Calculated properties

Q: What does r²SCAN give for interstitial Al in TiIrO4 (space group Cmmm)?
A: The binding energy of a single interstitial Al atom is 3.80 eV, the insertion voltage V_ins (one Al atom added) is 1.27 V, the effective volume of one added aluminum atom is 8.9 Å3 and the Al-induced change in net cell magnetic moment (one atom added) is 2.34 μ_B.

Q: What does r²SCAN give for the Al self-interstitial in monoclinic Co-Al compound CoAl3 (space group #12)?
A: The binding energy of a single interstitial Al atom is 0.19 eV, the insertion voltage V_ins (one Al atom added) is 0.06 V, the effective volume of one added aluminum atom is 6.1 Å3 and the Al-induced change in net cell magnetic moment (one atom added) is 0.00 μ_B.

Task: estimate the r²SCAN result for an Al interstitial defect in hexagonal Pd2Ge (space group #189) (remark: with the framework broken).
Answer: binding energy of a single interstitial Al atom 0.37 eV

Task: estimate the r²SCAN result for an Al interstitial defect in hexagonal Sc3GeN2 (space group #194) (remark: with the framework broken).
Answer: binding energy of a single interstitial Al atom -1.56 eV